Simulation summary

Calculations on WS3 (space group #191) with WC yield an electronic DOS in a window of about ±0.4 eV centered on the Fermi energy of 0.537 states/eV per atom.